DFT results

We ran r2SCAN+U+rVV10 on ZnFeOCl3 [Pmmn, No. 59] and found that its formation energy from the elements is -1.37 eV per atom.

When GeIrO3 [Pmn2_1, No. 31] is calculated with DFT-r2SCAN, the density ρ is 9.88 g/cm³, the energy above the convex hull of competing phases is 259 meV atom⁻¹, the cohesive energy Ec is 5.02 eV per atom and the D(EF) is 0.35 per eV per atom.

When copper bismuth oxide (Cu4Bi2O) [Amm2, No. 38] is calculated with r2SCAN+rVV10, the formation energy from the elements is -0.11 eV per atom.

When Cu15Fe3Sc16AlSnO38N [P3, No. 143] is calculated with r2SCAN+U, the formation energy from the elements is -2.55 eV per atom.

When vanadium iron gallium germanide (V6Fe12Ga5Ge) [Pmmm, No. 47] is calculated with DFT-r2SCAN, the formation energy from the elements is -0.16 eV per atom.

We ran DFT-PBEsol on lanthanum scandium cobalt carbide (LaScCo2C2) [P-4m2, No. 115] and found that its formation energy from the elements is -0.30 eV per atom.

We ran r2SCAN+U on LiNiMnO4 [Imma] and found that its largest atomic magnetic moment is 2.64 μ_B, its magnetization is 0.70 T and its FM stabilisation energy against the most favourable competing order is 4 meV per magnetic atom.

When sodium yttrium vanadium oxide (NaYV2O6) [Pmc2_1, No. 26] is calculated with DFT-r2SCAN, the formation energy from the elements is -2.92 eV per atom.